- cubic HfV2O7 [Pa-3, #205], Pb_V defect, 1 in every 8 substituted: DFT-PBEsol net spin moment of the cell 1 μB, largest spin moment on one atom 0.077 μB
- (0 0 1)-oriented Ba2PN3 surface [P-1, #2], 12.5-Å-thick slab: HISS+SOC computed band gap 3.2 eV